Simulation summary

## rhombohedral Zn4MgS5 [R-3m]
SevenNet-0 (machine-learned potential) results
remark: without LO-TO splitting
highest optical phonon frequency at Γ: 301 cm⁻¹

## TiSi2C3 [P3m1], -1% uniaxial strain along [0001]
PET-OMat-S (machine-learned potential) results
ΔE vs. the undeformed cell: 1.378 meV per atom
uniaxial stress (+ tensile, − compressive): -3.783 GPa